| Formula | System | Functional | Remark | Result |
|---|---|---|---|---|
| vacant Si site near the SiO2/Si(001) interface (structural model 3) | Δz = 4.9 Å into Si from interface 1, site with coordination 4 (all Si) | HISS | one site in one model; one charge is only metastable; the same calculation in HSE06 missed its lab check | transition level above valence band of Si (+2/+1) -0.19 eV |
| Si vacancy near the interface of HfO2/SiO2 on (110)-oriented Si | 0.6 Å into the Si from interface 4, the lower (110) face of Si against SiO2, at a site bonded to 1 O + 3 Si | TASK | one site in one model; one charge is only metastable; the defect moves or rebonds away from this site; includes a wider rearrangement of the stack; the same calculation in HSE06 missed its lab check | transition level above valence band of Si (0/-1) 1.21 eV |